Simulation summary

When a C atom (bonded to 3 H and N; one of 6 alike) of intact adsorbed ZrCp(NMe2)3 on clean Si(100)-p(2×2) surface with asymmetric dimers (θ = 0.85 nm⁻²) is calculated with r2SCAN on r2SCAN+rVV10 geometries (remark: partly dissociated, with a bond stretched by over 18%), the ground-state q_Bader(C) is 0.41 e, the final-state Bader charge of C, including the core-hole charge is -0.76 e, the adsorbate Bader electron gain in the core-hole state (overstates charge transfer) is 0.28 and the max–min spread in initial-state C 1s chemical shifts among like atoms is 0.53 eV.